IrFeTi4 in P4/mmm was studied in DFT-r2SCAN, where its real part ε_1 of the complex permittivity for 633 nm light equals 6.0 and its imaginary dielectric function ε_2(633 nm) equals 34.
Within DFT-r2SCAN, AuMgSc2 in P4/mmm is found to have a real part ε_1 of the complex permittivity for 633 nm light of -3.7 and an imaginary dielectric function ε_2(633 nm) of 13.
NiSrSb in P-6m2 was studied in r2SCAN+rVV10, where its real part ε_1 of the complex permittivity for 633 nm light equals 1.7 and its imaginary dielectric function ε_2(633 nm) equals 8.0.
Within r2SCAN+rVV10, La3N2 in P-3m1 is found to have a real part ε_1 of the complex permittivity for 633 nm light of 0.10 and an imaginary dielectric function ε_2(633 nm) of 5.5.
Within DFT-r2SCAN, Ir2Th3Ge4 in C2/m is found to have a real part ε_1 of the complex permittivity for 633 nm light of 5.7 and an imaginary dielectric function ε_2(633 nm) of 17.
Within DFT-r2SCAN, Y2Mg3Ag2 in C2/m is found to have a real part ε_1 of the complex permittivity for 633 nm light of -9.4 and an imaginary dielectric function ε_2(633 nm) of 11.
YPd7Si2 in I4/mmm was studied in DFT-r2SCAN, where its real part ε_1 of the complex permittivity for 633 nm light equals 6.6 and its imaginary dielectric function ε_2(633 nm) equals 22.
Sc3Ni2IrAl3 in P-62m was studied in DFT-r2SCAN, where its real part ε_1 of the complex permittivity for 633 nm light equals 1.4 and its imaginary dielectric function ε_2(633 nm) equals 19.
Within DFT-r2SCAN, Pd4Ca3Ge4 in I-43m is found to have a real part ε_1 of the complex permittivity for 633 nm light of -2.1 and an imaginary dielectric function ε_2(633 nm) of 16.
Al2Cr in Pnma was studied in DFT-r2SCAN, where its real part ε_1 of the complex permittivity for 633 nm light equals -3.3 and its imaginary dielectric function ε_2(633 nm) equals 23.
Ba2PdInO6 in Fm-3m was studied in DFT-r2SCAN, where its real part ε_1 of the complex permittivity for 633 nm light equals 8.6 and its imaginary dielectric function ε_2(633 nm) equals 3.7.
Within DFT-r2SCAN, AlNi5Fe2 in I4/mmm is found to have a real part ε_1 of the complex permittivity for 633 nm light of -6.5 and an imaginary dielectric function ε_2(633 nm) of 25.
IrMgLa2O6 in R-3 was studied in DFT-r2SCAN, where its real part ε_1 of the complex permittivity for 633 nm light equals 5.7 and its imaginary dielectric function ε_2(633 nm) equals 0.01.
Within DFT-r2SCAN, Sn7Os3 in Im-3m is found to have a real part ε_1 of the complex permittivity for 633 nm light of 8.0 and an imaginary dielectric function ε_2(633 nm) of 8.6.
Within r2SCAN+rVV10, SrRhPdBi2 in P21/m is found to have a real part ε_1 of the complex permittivity for 633 nm light of -4.1 and an imaginary dielectric function ε_2(633 nm) of 7.9.
Within r2SCAN+rVV10, Sr3Pd2Bi3 in Cmcm is found to have a real part ε_1 of the complex permittivity for 633 nm light of 4.3 and an imaginary dielectric function ε_2(633 nm) of 12.
SrYZn2 in P4/mmm was studied in DFT-r2SCAN, where its real part ε_1 of the complex permittivity for 633 nm light equals -0.93 and its imaginary dielectric function ε_2(633 nm) equals 14.
ThCr2Si2-type BaPd2As2 in I4/mmm was studied in DFT-r2SCAN, where its real part ε_1 of the complex permittivity for 633 nm light equals -3.6 and its imaginary dielectric function ε_2(633 nm) equals 14.
Sc3Pd4Sn4 in Immm was studied in DFT-r2SCAN, where its real part ε_1 of the complex permittivity for 633 nm light equals 3.6 and its imaginary dielectric function ε_2(633 nm) equals 21.
Within DFT-r2SCAN, Ga4Zn2La in Cmmm is found to have a real part ε_1 of the complex permittivity for 633 nm light of -17 and an imaginary dielectric function ε_2(633 nm) of 22.
Within DFT-r2SCAN, AuTi3CN in P-3m1 is found to have a real part ε_1 of the complex permittivity for 633 nm light of -1.8 and an imaginary dielectric function ε_2(633 nm) of 18.
Ga4InMg in Immm was studied in DFT-r2SCAN, where its real part ε_1 of the complex permittivity for 633 nm light equals -17 and its imaginary dielectric function ε_2(633 nm) equals 34.
Within r2SCAN+rVV10, ZrScSb2 in I4_1/amd is found to have a real part ε_1 of the complex permittivity for 633 nm light of 8.0 and an imaginary dielectric function ε_2(633 nm) of 13.
La2Cu4Al3Sn in P-4m2 was studied in DFT-r2SCAN, where its real part ε_1 of the complex permittivity for 633 nm light equals -1.3 and its imaginary dielectric function ε_2(633 nm) equals 16.